Calculated properties

ilmenite-type CaSnO3, (10-11) facet, 4.5 Å film; r2SCAN+rVV10+SOC; surface energy 1.2 J/m²
MgCd3S2Te2 in Cm, (010) facet, 10.9 Å film; SCAN+rVV10 (remark: doubtful: it includes the strain energy of another functional's geometry); surface energy 0.4 J/m²
indium aluminum telluride InAlTe2 in R3m, (11-20) facet, 8.1 Å film; GGA-PBEsol; surface energy 0.2 J/m²
Zr-Ag compound Zr2Ag3 in I4/mmm, (110) facet, 9.5 Å film; HSE (remark: doubtful: it includes the strain energy of another functional's geometry); surface energy 1.5 J/m²
magnesium lead selenide MgPbSe2 in R3m, (11-20) facet, 8.0 Å film; MACE-MPA-0 (machine-learned potential); surface energy 0.3 J/m²
lithium titanium nitride Li2TiN2 in P-3m1, (11-20) facet, 7.6 Å film; HSE; surface energy 1.8 J/m²
Ba-Mg-Au-Ag compound BaMg2AuAg in I4mm, (100) facet, 8.9 Å film; DFT-LDA (remark: doubtful: it includes the strain energy of another functional's geometry); surface energy 1.0 J/m²
vanadium molybdenum carbide VMo2C2 in R-3m, (11-20) facet, 5.9 Å film; GGA-PBEsol; surface energy 3.3 J/m²
cesium thallium niobium telluride CsTl2NbTe4 in I-42m, (100) facet, 8.2 Å film; r²SCAN; surface energy 0.2 J/m²
HfTi4C5 in I4/mmm, (110) surface, 6.6 Å film; GGA-PBEsol; surface energy 1.9 J/m²
Ta-Pd compound TaPd2 in Immm, (010) facet, 5.8 Å film; HISS (remark: doubtful: it includes the strain energy of another functional's geometry); surface energy 2.7 J/m²
Co-Ni-Cu compound CoNiCu6 in P3m1, (11-20) facet, 5.0 Å film; SevenNet-l3i5 (machine-learned potential); surface energy 1.7 J/m²
rubidium silver oxide RbAgO2 in Cmcm, (100) facet, 7.0 Å film; HSE; surface energy 0.2 J/m²
cesium strontium zinc sulfide Cs2SrZn2S4 in C2/m, (010) facet, 4.1 Å film; HISS (remark: doubtful: it includes the strain energy of another functional's geometry); surface energy 0.4 J/m²
Pd4BiAs3 in Imm2, (010) surface, 18.0 Å film; PET-MAD-S 1.6 (machine-learned potential); surface energy 1.0 J/m²
W-Mo compound W6Mo in I4/mmm, (100) facet, 7.9 Å film; r2SCAN+SOC (remark: doubtful: it includes the strain energy of another functional's geometry); surface energy 4.3 J/m²
Pt3Au2Cu4 in C2/m, (001) surface, 15.6 Å film; GGA-PBEsol; surface energy 2.3 J/m²
potassium cadmium chloride K2CdCl4 in C2/m, (100) facet, 17.2 Å film; r²SCAN; surface energy 0.2 J/m²
Mg-Tl compound Mg2Tl in P-62m, (10-10) facet, 21.1 Å film; DFT-LDA (remark: doubtful: it includes the strain energy of another functional's geometry); surface energy 0.7 J/m²
yttrium aluminum silicide Y2Al3Si2 in C2/m, (100) facet, 5.0 Å film; HSE (remark: doubtful: it includes the strain energy of another functional's geometry); surface energy 1.3 J/m²
AgCu9 in P4/mmm, (110) surface, 3.7 Å film; HSE (remark: doubtful: it includes the strain energy of another functional's geometry); surface energy 1.3 J/m²
B2PSb in R3m, (11-20) facet, 8.6 Å film; r²SCAN; surface energy 1.2 J/m²
Mn-Fe-Ni compound Mn5Fe2Ni3 in P4/mmm, (110) facet, 6.0 Å film; MEAM (force field); surface energy 1.6 J/m²
calcium rhodium fluoride Ca2RhF8 in C2/m, (001) facet, 12.7 Å film; SevenNet-l3i5 (machine-learned potential); surface energy 0.4 J/m²
Mg-Pt-In-Al compound Mg4Pt2InAl in P-6m2, (11-20) facet, 9.0 Å film; GGA-PBEsol; surface energy 1.1 J/m²
Ti-Pd-Zn-Al compound TiPdZnAl in F-43m, (110) facet, 4.4 Å film; MS-PBEl (remark: doubtful: it includes the strain energy of another functional's geometry); surface energy 1.5 J/m²
Co-Pt compound CoPt4 in R-3m, (10-11) facet, 9.4 Å film; GGA-PBEsol; surface energy 2.2 J/m²
Ga3As2Sb in P31m, (10-10) surface, 12.3 Å film; DFT-LDA (remark: doubtful: it includes the strain energy of another functional's geometry); surface energy 0.6 J/m²
MgCdHg3Te5 in Imm2, (010) surface, 6.9 Å film; r²SCAN; surface energy 0.2 J/m²
barium gadolinium oxide BaGdO2 in R-3m, (11-20) facet, 5.3 Å film; SevenNet-l3i5 (machine-learned potential); surface energy 0.6 J/m²
SrPtTeO6 in P312, (11-20) surface, 10.5 Å film; HISS (remark: doubtful: it includes the strain energy of another functional's geometry); surface energy 1.7 J/m²
V-Rh compound V2Rh3 in Immm, (001) facet, 13.7 Å film; GGA-PBEsol; surface energy 2.5 J/m²